Calculated properties

Q: What does PBEsol give for randomly located aluminum vacancy defects (V_Al) in Al2Lu in Fd-3m, No. 227 (9% of Al sites, equivalent to 5.9 per 100 total lattice sites)?
A: The typical Lu–Lu nearest-neighbor distance is 3.27 Å, the typical d_NN(Lu→Al) is 3.14 Å and the typical Al–Al nearest-neighbor distance is 2.69 Å.